Within r2SCAN, SrPd₅As₃ (space group Cmcm) is found to have a L* of 78, a redness (a*) of 3, a colour coordinate b* of 6 and a chroma (C*ab) of 7.
Ti₆Ge₂Si (space group P6̄2m) was studied in r2SCAN, where its L* equals 73, its redness (a*) equals 8, its colour coordinate b* equals 2 and its chroma (C*ab) equals 9.
Within r2SCAN, LaYPt₄In₂ (space group P6̄m2) is found to have a L* of 74, a redness (a*) of 3, a colour coordinate b* of 4 and a chroma (C*ab) of 5.
Within r2SCAN, Ba₄MgAg (space group P4/mmm) is found to have a L* of 72, a redness (a*) of 5, a colour coordinate b* of 1 and a chroma (C*ab) of 5.
Sr₂Zn₃Al₄Sn (space group P4̄m2) was studied in r2SCAN, where its L* equals 81, its redness (a*) equals 2, its colour coordinate b* equals -3 and its chroma (C*ab) equals 4.
Within r2SCAN, Pd₈AuAl₂ (space group Immm) is found to have a L* of 82, a redness (a*) of 0.00, a colour coordinate b* of 3 and a chroma (C*ab) of 3.
Within r2SCAN, Hf₅ZrZn₄ (space group P4/mmm) is found to have a L* of 79, a redness (a*) of 0.00, a colour coordinate b* of 0.00 and a chroma (C*ab) of 0.00.
Within r²SCAN+rVV10, SnIr₂Te₆ (space group C2/m) is found to have a L* of 75, a redness (a*) of 0.00, a colour coordinate b* of -3 and a chroma (C*ab) of 3.
Within r2SCAN, Li₂CuSn (space group F4̄3m) is found to have a L* of 67, a redness (a*) of 53, a colour coordinate b* of 22 and a chroma (C*ab) of 58.
RuSn (space group Pm3̄m) was studied in r2SCAN, where its L* equals 78, its redness (a*) equals -2, its colour coordinate b* equals 9 and its chroma (C*ab) equals 9.
Within r2SCAN, EuRu2Ge2 (space group I4/mmm) is found to have a L* of 72, a redness (a*) of 0.00, a colour coordinate b* of 2 and a chroma (C*ab) of 2.
Pd₁₄InTe (space group P4/mmm) was studied in r2SCAN, where its L* equals 83, its redness (a*) equals 2, its colour coordinate b* equals 2 and its chroma (C*ab) equals 3.